compound & space group & functional & remark & enthalpy of formation [eV/atom] \\
\hline
YNb6Sn6 & P6/mmm & SCAN & doubtful: it includes the strain energy of another functional's geometry & -0.42 \\
MoWTe$_{4}$ & C2/m & RPBE & doubtful: it includes the strain energy of another functional's geometry & -0.15 \\
Cd$_{5}$S$_{4}$Se & R3m & PW91 & doubtful: it includes the strain energy of another functional's geometry & -0.67 \\
Mo$_{2}$TiHfC$_{4}$ & C2/m & PET-OMAD-S (machine-learned potential) & - & -0.52 \\
Si$_{2}$SnGe & P31m & r2SCAN meta-GGA & - & 0.09 \\
HfLi$_{3}$Na$_{5}$O$_{6}$ & R3 & SevenNet-0 (machine-learned potential) & - & -1.94 \\
In$_{2}$NP & P3m1 & PBE+D3 & doubtful: it includes the strain energy of another functional's geometry & 0.04 \\
PbIn$_{3}$Pd$_{12}$ & Im-3m & MACE-MPA-0 (machine-learned potential) & - & -0.41 \\
InGaAl2O6 & Cm & revPBE & - & -2.21 \\
PtPdSi2 & Pmn21 & MACE-MPA-0 (machine-learned potential) & - & -0.63 \\
VTiNbTaSe$_{8}$ & P-1 & GGA-PBEsol & - & -0.75 \\
TiGeSi & C2/c & SevenNet-0 (machine-learned potential) & - & -0.51 \\